compound, space group, case, functional, PBEsol energy relative to the mixture of competing phases [meV/atom]
Al5C3N, P63mc, compare: mixture, PBEsol against the same mixture, 50